Simulation summary

Formula, Symmetry, System, Theory, Vacuum work function [eV]
(001)-oriented UFe₂Si₂ surface, "I4/mmm, tetragonal", "outermost layer Si, subsurface 2 Fe", r²SCAN, 4.74